- SnThNSeI (space group Pmmn), temperature: 600, bands: hse06, carriers: holes, doping: 19: r2SCAN's bands fitted to HSE06's (with spin-orbit coupling) energy gap Eg of the band structure used, at the HSE06+SOC level 1.23 eV
- AlTlO3 (space group Pnma), temperature: 300, bands: hse06, carriers: electrons, doping: 19: r2SCAN's bands fitted to HSE06's (with spin-orbit coupling) energy gap Eg of the band structure used, at the HSE06+SOC level 2.06 eV